[r²SCAN ΔSCF] amorphous In-Ga-Zn-O (In:Ga:Zn = 1:3:2), nearest metal to an H on metal at interstitial H (charge -1) (remark: not checked against measurements; a learned potential made the glass; without the cell's charged background, about 0.2 eV higher per unit of positive charge; some sites include a lasting rearrangement of the glass; most sites probably have a lower form): minimum In 3d core-level binding-energy shift over 4 In sites (relative to the In mean in the defect-free film) = -0.56 eV, Eb(In 3d, highest of 4 In sites) − Eb(In 3d, defect-free film mean) = 0.19 eV
[PBEsol on HSE06 geometries] hafnon (hafnium silicate), Hf vacancy, charge +1, spin 1/2, about C1 symmetry, nucleus: Hf with 8 O at 2.11 to 2.29 Å, 4.22 Å from the atom with the most spin (remark: the state is in doubt; the isotropic part lacks core polarization): Hf-177 isotropic HFCC = -1.66 MHz, dipolar ¹⁷⁷Hf hyperfine coupling constant T (A∥ = a_iso + 2T) = 0.20 MHz
[r2SCAN] InGaZnO4 with an amorphous structure, In atom (bonded to 6 O; 2.50 Å from the defect) at an O vacancy holding two H (charge +2; as one H on metal and a hydroxyl; the missing O was bonded to 2 Ga and 1 Zn; nearest metals Ga at 2.0 Å, Zn at 2.1 Å, Ga at 2.5 Å, Ga at 3.1 Å and In at 3.4 Å) (remark: such values missed their lab check, which had only other elements; a learned potential made the glass): ¹¹⁵In quadrupole coupling C_Q (eQV_zz/h) = 124 MHz, quadrupole asymmetry parameter η = 0.59
[transition-state theory on r²SCAN+rVV10] amorphous SiO2 with 4.1×10¹⁴ OH/cm², reaction [C2H3O2]* + Mo(cht)(CO)3 → [C2H3O2]Mo(cht)(CO)2* + CO (Mo(cht)(CO)3 = tricarbonyl(cycloheptatriene)molybdenum) at a full inhibitor layer of acetic acid (bound by AcOH + OH* → C2H3O2* + H2O; 3.4 per nm²), 1.45 nm² supercell, gas pressure 10 Pa (remark: not checked against measurements; one patch of a glass that a learned potential made; the slab has a lower form; with estimated vibrations): Arrhenius-form activation energy for release of the gaseous product from the surface at 250 °C = 0.15 eV, log10 of the pre-exponential factor for product desorption in s⁻¹ at 250 °C = 13.6, lg(k_des/s⁻¹) for gaseous product desorption, T = 250 °C = 12.1
[r²SCAN-D4//ωB97X-D3(BJ)] gaseous AlH(NMe3), name: hydrido(trimethylamine)aluminium (remark: not checked against measurements; more diffuse functions might bind the anion more; the ion is at best metastable): vertical detachment energy of the anion (weakly bound fragments) = 0.49 eV
[binary-encounter-Bethe (BEB) theory on Hartree-Fock orbitals with an ωB97M-V threshold] gaseous Mn2(CO)10, name: dimanganese decacarbonyl (remark: not checked against measurements; its ionization threshold is unsure; Hartree-Fock's electronic state may differ from DFT's): maximum total electron-impact ionization cross section = 29.8 Å², position of the maximum in the electron ionisation cross-section = 104 eV
[r2SCAN] amorphous gallium-zinc oxide (1:5 Ga:Zn), Zn atom (neighbours O at 1.92, 1.98 and 2.02 Å; H at 1.72 Å; nearest metal Ga at 2.96 Å; 1.72 Å from the defect) at an O vacancy holding one H (charge 0; as H on metal; the missing O was bonded to 1 Ga and 3 Zn; nearest metals Ga at 1.7 Å, Zn at 2.0 Å, Zn at 2.0 Å, Zn at 2.2 Å and Zn at 3.1 Å) (remark: a learned potential made the glass; this form is never the stable one in HSE06): Ns↑ − Ns↓ in the atom's PAW sphere = 0.002 electrons, spin-up minus spin-down p occupancy of the atom's PAW sphere = 0.005 electrons, local d spin magnetization in the PAW sphere = 0.004 electrons
[detailed balance with unit sticking on RPBE//rev-vdW-DF2] Pt(111) with adsorbed CH3NNH (remark: the same calculation in rev-vdW-DF2 missed its lab check on binding energies): log10 k_des (s⁻¹) at 200 °C = 11.6, log10 k_des (s⁻¹) at 300 °C = 12.6, log10 k_des (s⁻¹) at 400 °C = 13.2